Formula & Symmetry & System & Method & Remark & Result \\
\hline
iridium (Ir) & Fm-3m & step edge parallel to [1-12] between (110) terraces, non-reconstructed (7 5 -1) vicinal slab, 1 ML step height, 6.6 Å terrace width & r²SCAN+rVV10 on rescaled PBEsol geometries & this method missed its lab check & step formation energy E_step per unit cell along the step 258 meV; ledge energy per unit length 54.8 meV/Å \\
Ni & Fm-3m & A step (close-packed, with a square microfacet) on the (111) surface, unreconstructed, one layer high, from the vicinal (112) surface with terraces 5.7 Å wide & GGA-PBEsol & the same calculation in r2SCAN+rVV10 missed its lab check & step formation energy E_step per unit cell along the step 449 meV; ledge energy per unit length 183.5 meV/Å \\
platinum (Pt) & Fm-3m & step edge parallel to [011] between (100) terraces, non-reconstructed (5 -1 1) vicinal slab, 1 ML step height, 6.9 Å terrace width & RPBE on rescaled PBEsol geometries & the same calculation in r2SCAN+rVV10 missed its lab check; not converged with the slab's thickness or the k-mesh & step formation energy E_step per unit cell along the step -2 meV; ledge energy per unit length -0.7 meV/Å \\
titanium mononitride (TiN) & Fm-3m & open step (edge ∥ [11-2]) on the (111) surface (N termination), unreconstructed single-layer step, (243) vicinal, 8.9 Å terraces, second-lowest-energy PBEsol edge termination at midway chemical potentials, least-coordinated atom N with 2 neighbours, stoichiometric & r²SCAN+rVV10 on rescaled PBEsol geometries & this method missed its lab check; a single point with large forces left, so relaxing it would change the energy; may include a rearrangement that the flat terrace's cell can't make; the unreconstructed terrace may be unstable against steps & step formation energy E_step per unit cell along the step 1085 meV; ledge energy per unit length 209.2 meV/Å \\
cobalt (Co) & P6_3/mmc & close-packed steps, alternately of type A and type B, between (0001) terraces, average of the two alternating single-layer steps on the unreconstructed stepped (0 1 -1 10) surface with 10.6 Å wide terraces & r²SCAN+rVV10 on rescaled PBEsol geometries & this method missed its lab check & step formation energy E_step per unit cell along the step 482 meV; ledge energy per unit length 195.7 meV/Å \\
tungsten disilicide (WSi2) & - & step edge parallel to [1-11] between (110) terraces, unreconstructed single-height step, C11b lattice, vicinal (4 3 -1) slab with 13.7 Å terraces, edge termination ranked second in PBEsol energy at midway μ, least coordinated atom Si (5 neighbours), off-stoichiometric with 1 extra Si atom per period & LDA on rescaled PBEsol geometries & the same calculation in r2SCAN+rVV10 missed its lab check & step-edge formation energy per repeat (Δμ at the centre of the window between the elemental limits) 531 meV; ledge energy per unit length at the centre of the chemical potential window set by the pure elements 117.8 meV/Å; formation energy per step period at the chemical potential of elemental tungsten 855 meV; formation energy per step period at the chemical potential of elemental silicon 206 meV \\